Calculated properties

Crystal	Space group	System	Functional	Result
MgHgZnTe3	P3m1	-4.5% equibiaxial strain in (0001), other strain components zero	DFT (LDA)	energy relative to the unstrained structure 45.41 meV per atom; average of the two in-plane principal stresses (tension taken as positive) -5.657 GPa
ordered PbS0.2Te0.8	I4/mmm	uniaxial [100] strain of +3%	PET-OMAD-S (machine-learned potential)	energy relative to the unstrained structure 2.903 meV per atom; uniaxial stress (+ tensile, − compressive) 0.973 GPa
GeSi4C4Sn	R3m	+1.6% equibiaxial strain in (0001), other strain components zero	SevenNet-0 (machine-learned potential)	energy relative to the unstrained structure 7.399 meV per atom; average of the two in-plane principal stresses (tension taken as positive) 5.438 GPa
GeTi3O8	P312	ε = -4.5% along [0001], all other strain components zero	DFT-PBEsol	energy relative to the unstrained structure 11.33 meV per atom; uniaxial stress (+ tensile, − compressive) -3.459 GPa
germanium phosphide	-	2D slab, biaxial in-plane strain ε = +1.2%	DFT-PBEsol	energy relative to the unstrained structure 2.771 meV per atom; avg. in-plane σ_2D (tension > 0) 1.140 N/m
columbite titanium dioxide	-	(010)-plane biaxial strain: +1.2%	PET-OMat-S (machine-learned potential)	energy relative to the unstrained structure 3.416 meV per atom; average of the two in-plane principal stresses (tension taken as positive) 4.336 GPa
ordered Mg0.5Zn0.5O	Cm	(010)-plane biaxial strain: -1%	rigid-ion Morse (force field)	energy relative to the unstrained structure 0.901 meV per atom; average of the two in-plane principal stresses (tension taken as positive) -1.179 GPa
YAlO3	R-3c	+1% uniaxial strain along [0001]	PET-OMat-S (machine-learned potential)	energy relative to the unstrained structure 1.042 meV per atom; uniaxial stress (+ tensile, − compressive) 3.157 GPa
tin diselenide	-	2D slab, biaxial in-plane strain ε = -1.2%	DFT-PBE	energy relative to the unstrained structure 2.997 meV per atom; avg. in-plane σ_2D (tension > 0) -0.938 N/m
Fe5Co3	Cmmm	(001)-plane biaxial strain: +1.5%	MEAM (force field)	energy relative to the unstrained structure 5.364 meV per atom; average of the two in-plane principal stresses (tension taken as positive) 4.833 GPa
Si8CGe7	Amm2	uniaxial [100] strain of -2%	PET-MAD-S 1.6 (machine-learned potential)	energy relative to the unstrained structure 3.484 meV per atom; uniaxial stress (+ tensile, − compressive) -2.884 GPa
TiSiN2O	P21	+4.5% biaxial strain in the (001) plane, other dimensions held	DFT (LDA)	energy relative to the unstrained structure 49.60 meV per atom; average of the two in-plane principal stresses (tension taken as positive) 12.79 GPa